| Compound | Space group | Theory | Remark | Theoretical least direct gap [eV] | Quasiparticle weight at valence top | Quasiparticle weight at conduction bottom |
|---|---|---|---|---|---|---|
| LiSmO₂ | P2₁/c | GW (G0W0 from r2SCAN) | 4f levels left out | 6.31 | 0.77 | 0.84 |